Simulation summary

Y_Si in α-quartz silicon dioxide [P3221] (charge 0, spin 1/2, about C1 symmetry, nucleus: Y with 6 O at 2.02 to 2.88 Å, part of the defect, 2.59 Å from the atom with the most spin) was studied in HSE06 (remark: the isotropic part lacks core polarization), where its ⁸⁹Y hyperfine A-tensor eigenvalue of smallest magnitude equals 3.14 MHz, its ⁸⁹Y hyperfine A-tensor eigenvalue of second-largest magnitude equals 3.21 MHz and its ⁸⁹Y principal hyperfine coupling constant (largest in magnitude) equals 3.24 MHz. F on O's site in cubic Y2O3 [Ia-3] (charge 0, spin 1/2, about C1 symmetry, nucleus: Y with 6 O at 2.24 to 2.37 Å, 3.67 Å from the atom with the most spin) was studied in HSE06 (remark: hardly checked against measurements for such a metal; this charge is never the stable one; the orbital term is left out, and may be large; the isotropic part lacks core polarization), where its ⁸⁹Y hyperfine A-tensor eigenvalue of smallest magnitude equals -18.0 MHz, its ⁸⁹Y hyperfine A-tensor eigenvalue of second-largest magnitude equals -19.1 MHz and its ⁸⁹Y principal hyperfine coupling constant (largest in magnitude) equals -26.9 MHz. Y_i in diamond cubic silicon (charge +1, spin 1, about C3v symmetry, nucleus: Y with 10 Si at 2.56 to 2.87 Å, part of the defect and with the most spin) was studied in HSE06 (remark: hardly checked against measurements for such a metal; the ground state is unsure; the orbital term is left out, and may be large; the isotropic part lacks core polarization), where its ⁸⁹Y hyperfine A-tensor eigenvalue of smallest magnitude equals -0.24 MHz, its ⁸⁹Y hyperfine A-tensor eigenvalue of second-largest magnitude equals -0.24 MHz and its ⁸⁹Y principal hyperfine coupling constant (largest in magnitude) equals 1.70 MHz.